Computed values

(11-24) ruthenium grain boundary containing an interstitial carbon impurity in cavity 3 / r²SCAN (CP2K, on a learned potential's structure, transmission mesh ang: 130) / RA 0.646 fΩ m²
(11-24) ruthenium grain boundary containing an interstitial oxygen impurity in cavity 3 / r²SCAN (CP2K, on a learned potential's structure, transmission mesh ang: 130) / RA 0.791 fΩ m²